DFT results

HfPtSe4 (space group P2/m), biaxially strained by +1% in the (100) plane | MACE-MPA-0+D3(BJ) (machine-learned potential) | E_strain 1.283 meV per atom | direction-averaged in-plane stress σip (positive for tension) 0.913 GPa
TaMo3S7Te (space group Cm), biaxially strained by -1% in the (100) plane | vdW-DF-cx | E_strain 2.880 meV per atom | direction-averaged in-plane stress σip (positive for tension) -2.421 GPa
BaMnO3 (space group P63cm), +1% uniaxial strain along [0001], other dimensions held | MACE-MPA-0 (machine-learned potential) | E_strain 0.991 meV per atom | uniaxial stress σ (positive in tension) 2.161 GPa
SnSi5C6 (space group P3m1), -2.4% biaxial strain in the (0001) plane, other dimensions held | PBEsol | E_strain 22.97 meV per atom | direction-averaged in-plane stress σip (positive for tension) -14.28 GPa
HfO2 (space group Pca21), +1.5% (001) biaxial strain, out-of-plane dimension fixed | LDA | E_strain 8.586 meV per atom | direction-averaged in-plane stress σip (positive for tension) 8.248 GPa
Zr2Ti3N5 (space group R-3m), +2% uniaxial strain along [1-100], other dimensions held | PET-OMat-S (machine-learned potential) | E_strain 5.362 meV per atom | uniaxial stress σ (positive in tension) 7.911 GPa
BaTiO3 (space group C2221), ε = +1.5% along [001], all other strain components zero | PET-OMat-S (machine-learned potential) | E_strain 2.230 meV per atom | uniaxial stress σ (positive in tension) 3.367 GPa
YInN2 (space group P4/mmm), ε_[110] = +1%, uniaxial | PET-MAD-S 1.6 (machine-learned potential) | E_strain 1.042 meV per atom | uniaxial stress σ (positive in tension) 2.361 GPa
BiGaO3 (space group C2/m), ε = +1.6% along [001], all other strain components zero | PBE | E_strain 1.859 meV per atom | uniaxial stress σ (positive in tension) 3.017 GPa
Au4InBi (space group R3), ε = +3% along [0001], all other strain components zero | PBEsol (remark: doubtful) | E_strain 6.995 meV per atom
Sn2PtS5Se (space group P3m1), ε_[0001] = -1%, uniaxial | r²SCAN+rVV10 (remark: doubtful: it includes the strain energy of another functional's geometry) | E_strain 2.294 meV per atom
Mo2SSe3, sheet, +2% uniaxial strain in its plane, at right angles to a shortest lattice vector | PET-MAD-S 1.6 (machine-learned potential) | E_strain 3.899 meV per atom | uniaxial stress as force per unit width (positive for tension) 1.996 N/m
KLaSn2O6 (space group P4/mmm), biaxially strained by +2.4% in the (001) plane | r2SCAN | E_strain 14.44 meV per atom | direction-averaged in-plane stress σip (positive for tension) 7.210 GPa
CuRh2O4 (space group Fd-3m), +0.75% uniaxial strain along [110] | PET-OMat-S (machine-learned potential) | E_strain 0.250 meV per atom | uniaxial stress σ (positive in tension) 0.928 GPa
ScTaO4 (space group Pnc2), ε_[001] = +1.6%, uniaxial | r2SCAN | E_strain 1.662 meV per atom | uniaxial stress σ (positive in tension) 2.856 GPa
ordered Ge0.5Si0.5O2 (space group Cmmm), biaxially strained by +1.6% in the (001) plane | PET-OMAD-S (machine-learned potential) | E_strain 5.651 meV per atom | direction-averaged in-plane stress σip (positive for tension) 6.286 GPa
Ba2LaAg3O6 (space group P4/mmm), biaxially strained by +4.5% in the (110) plane | PBEsol | E_strain 25.22 meV per atom | direction-averaged in-plane stress σip (positive for tension) 5.061 GPa
ordered In0.5Ga0.5As (space group Aem2), ε_[001] = -1.5%, uniaxial | PBEsol | E_strain 0.956 meV per atom | uniaxial stress σ (positive in tension) -0.771 GPa
LiMg6GaO8 (space group P4/mmm), ε_[110] = -2%, uniaxial | PBE | E_strain 3.562 meV per atom | uniaxial stress σ (positive in tension) -5.831 GPa
InSb, ε_[001] = -1%, uniaxial | optB88-vdW | E_strain 0.339 meV per atom | uniaxial stress σ (positive in tension) -0.313 GPa
SnGePCl, freestanding sheet, ε_biax = +0.75% in plane | rev-vdW-DF2 | E_strain 0.534 meV per atom | mean in-plane stress (σxx + σyy)/2 (negative in compression) 0.459 N/m
ilmenite-type MgTiO3, ε_[11-20] = -3%, uniaxial | PET-OMat-S (machine-learned potential) | E_strain 6.996 meV per atom | uniaxial stress σ (positive in tension) -6.870 GPa
MnP-type FeP, +3.38% [010]/[001] shear strain | PET-OMat-S (machine-learned potential) | E_strain 6.273 meV per atom | tangential stress 5.189 GPa
SnGeSiSe6 (space group P2), biaxially strained by +1.6% in the (100) plane | PBEsol | E_strain 1.837 meV per atom | direction-averaged in-plane stress σip (positive for tension) 0.537 GPa
ZrRuSi (space group P-62m), +3% (11-20) biaxial strain, out-of-plane dimension fixed | PET-MAD-S 1.6 (machine-learned potential) | E_strain 34.36 meV per atom | direction-averaged in-plane stress σip (positive for tension) 11.01 GPa
MgAl (space group R-3m), +1.5% uniaxial strain along [1-100], other dimensions held | EAM (force field) | E_strain 1.050 meV per atom | uniaxial stress σ (positive in tension) 1.165 GPa
TiS2 (space group P-3m1), biaxially strained by +1% in the (0001) plane | r²SCAN+rVV10 | E_strain 1.840 meV per atom | direction-averaged in-plane stress σip (positive for tension) 1.775 GPa
PbAl2HfO6 (space group Imm2), -3% biaxial strain in the (010) plane | PBE (remark: doubtful) | E_strain 18.87 meV per atom
PtCoB2 (space group I-4m2), biaxially strained by +1.5% in the (001) plane | CHGNet 0.3.0 (machine-learned potential) | E_strain 1.484 meV per atom | direction-averaged in-plane stress σip (positive for tension) 1.029 GPa
AgLiClBr (space group P3m1), +3% (10-10) biaxial strain, out-of-plane dimension fixed | PBE | E_strain 6.110 meV per atom | direction-averaged in-plane stress σip (positive for tension) 1.376 GPa
LiCl (space group P63mc), ε_[0001] = +1.6%, uniaxial | RPBE | E_strain 0.450 meV per atom | uniaxial stress σ (positive in tension) 0.395 GPa
ordered ScTa0.5Nb0.5O4 (space group P2), ε_[001] = -2.25%, uniaxial | r2SCAN | E_strain 4.251 meV per atom | uniaxial stress σ (positive in tension) -4.983 GPa